DFT results

Task: estimate the DD-RSH-CAM result for As at the Se position (site 2 of 2) in W3Se2Te4 (space group P3m1, #156) (1 in 8).
Answer: calculated energy gap between occupied and unoccupied states 0.000 eV

Task: estimate the DFT-PBEsol result for MnNi2 (space group I41/amd).
Answer: elastic constant C13 148.8 GPa, elastic constant C33 269.0 GPa, elastic constant C44 131.2 GPa, maximum local spin moment 3.088 μB, ν_H 0.288 and longitudinal wave speed c_L in a polycrystal 6.066 km/s

Task: estimate the DFT-PBEsol result for Cu at the Ni position (site 1 of 3) in TaNi7 (space group P-6m2, #187) (1 in 21).
Answer: ΔE_sub -0.02 eV

Q: What does DFT-HSE06 give for the (110) face of Ni2Ge3O8 (space group C2/m, #12) (4.9 Å film)?
A: The calculated energy gap is 3.54 eV.

Q: What does DFT-HSE06 give for Ti at the Li position in LiLa2FeO6 (space group R-3, #148) (1 in 4) (remark: not the ground state)?
A: The calculated maximum gap around the Fermi energy is 2.163 eV, the calculated energy gap between occupied and unoccupied states is 2.163 eV, the total magnetic moment per cell is 15 μB and the maximum local spin moment is 3.393 μB.

Q: What does DFT-PBEsol give for Al at the Ga position in Sc5Pt4Ga (space group P4/mmm, #123) (1 in 4)?
A: The mean density of states in a window of roughly ±0.4 eV centred on E_F is 0.603 states/eV per atom.

Task: estimate the DFT-HSE06 result for a neutral Pt-on-Y antisite in Y2Pt3AlSi4 (space group P-4m2, #115) (30-atom cell, from the pure elements) (remark: doubtful: it includes the strain energy of another functional's geometry).
Answer: E_f 3.41 eV

Q: What does rev-vdW-DF2 give for a neutral interstitial He atom in ScHf3Ir12 (space group P4/mmm, #123) (32-atom cell, from the pure elements) (remark: doubtful: it includes the strain energy of another functional's geometry)?
A: The E_f is 4.35 eV.

Task: estimate the r2SCAN+D3(BJ) result for Cd at the Ga position (site 4 of 5) in InGa5PAs5 (space group Pm, #6) (1 in 10).
Answer: calculated maximum gap around the Fermi energy 0.712 eV and calculated energy gap between occupied and unoccupied states 0.000 eV

Task: estimate the HSE06+D3(BJ) result for IrSF (space group P3m1, #156).
Answer: calculated energy gap 2.28 eV

Task: estimate the DFT-PBEsol result for MnRu2Sb (space group Fm-3m, #225).
Answer: calculated energy gap 0.00 eV

Task: estimate the DFT-HSE06 result for La3SnSb2 (space group Immm, #71).
Answer: mean density of states in a window of roughly ±0.2 eV centred on E_F 0.457 states/eV per atom

Q: What does DFT-r2SCAN give for the (010) face of Ga5PAs3Sb (space group Cm, #8) (4.0 Å film)?
A: The calculated energy gap is 1.81 eV.

Q: What does HISS give for a sheet of MnPt2Se6?
A: The calculated maximum gap around the Fermi energy is 0.756 eV, the calculated energy gap between occupied and unoccupied states is 0.756 eV and the maximum local spin moment is 3.931 μB.

Q: What does DFT-r2SCAN give for a neutral In-on-As antisite in InAlAsSb (space group P3m1, #156) (36-atom cell, from the pure elements) (remark: doubtful)?
A: The E_f is 2.53 eV.

Task: estimate the DFT-HSE06 result for InGa3AlP3As2 (space group C222, #21).
Answer: average volume per atom 22.3 Å^3/atom

Task: estimate the r2SCAN+SOC result for Na at the Ca position (16-fold site) in Ca3PdZn8 (space group C2/m, #12) (1 in 9).
Answer: mean density of states in a window of roughly ±0.4 eV centred on E_F 0.387 states/eV per atom

Q: What does DFT-r2SCAN give for ZrCuGaGe (space group P4/nmm)?
A: The lattice parameter a is 3.830 angstrom and the cell parameter along the c axis is 9.013 angstrom.

Q: What does HSE06+D3(BJ) give for a neutral native Se interstitial in In4Ga4SSe7 (space group P1, #1) (32-atom cell, from the pure elements) (remark: doubtful: it includes the strain energy of another functional's geometry)?
A: The E_f is 0.20 eV.

Q: What does DFT-HSE06 give for a neutral Ta vacancy (site 1 of 2) in Ta3Nb5P8 (space group P1) (32-atom cell)?
A: The calculated energy gap between occupied and unoccupied states is 0.000 eV.

Task: estimate the HSEsol result for the (001) face of CsAlSe2 (space group C2/c, #15) (5.5 Å film).
Answer: ionization energy 5.47 eV

Task: estimate the RS-DDH result for In substituting for Ag (site 2 of 2) in Ag3PSe4 (space group Pmn21) (1 in 12).
Answer: calculated maximum gap around the Fermi energy 1.379 eV and calculated energy gap between occupied and unoccupied states 1.379 eV

Task: estimate the DFT-PBEsol result for the (11-20) face of Sc2InSe (space group R-3m, #166) (7.3 Å film).
Answer: surface energy per unit area 1.10 J/m^2

Q: What does OFR2 give for Rh12CoNi3 (space group P4/mmm, #123) (remark: doubtful: it includes the strain energy of another functional's geometry)?
A: The formation energy from the elements is 0.05 eV per atom.

Task: estimate the mBEEF result for Hf4Ti4C5 (space group R3m, #160) (remark: doubtful: the average over energy may be far from the value at the Fermi level itself, and can even change the other way).
Answer: mean density of states in a window of roughly ±0.4 eV centred on E_F 0.431 states/eV per atom

Task: estimate the vdW-DF3-opt2 result for a neutral native Sr interstitial in Sr2SnO4 (space group Pbam, #55) (28-atom cell, from the pure elements) (remark: doubtful: it includes the strain energy of another functional's geometry).
Answer: E_f 2.97 eV

Task: estimate the DFT (LDA) result for the (010) face of Ga3AlN4 (space group Cm, #8) (4.7 Å film) (remark: doubtful: it includes the strain energy of another functional's geometry).
Answer: surface energy per unit area 2.34 J/m^2

Task: estimate the DFT-PBEsol result for the (001) face of α-NaHg (5.1 Å film).
Answer: mean density of states in a window of roughly ±0.2 eV centred on E_F 0.391 states/eV per atom

Task: estimate the DFT-r2SCAN result for the (11-20) face of EuPdP (space group P63/mmc, #194) (4.1 Å film).
Answer: workfunction 3.38 eV

Task: estimate the vdW-DF2 result for a neutral Pt-on-Al antisite (site 2 of 3) in Sr2Pt3PdAl4 (space group P-4m2, #115) (30-atom cell, from the pure elements) (remark: doubtful: it includes the strain energy of another functional's geometry).
Answer: E_f 0.40 eV

Task: estimate the BLYP result for Ga3Al5N7As (space group Cm).
Answer: mean density of states in a window of roughly ±0.4 eV centred on E_F 0.030 states/eV per atom

Q: What does r2SCAN+D3(BJ)-ATM give for the (010) face of ZnSiO3 (space group Pnc2, #30) (3.6 Å film)?
A: The surface energy per unit area is 1.34 J/m^2.